Simulation summary

We ran GGA-PBEsol on Al4NiPtAgCo in No. 47 (m/n superlattice, m = 1, n = 1) and found that its average distance d_avg from Ag to the 14 nearest atoms is 2.835 Å.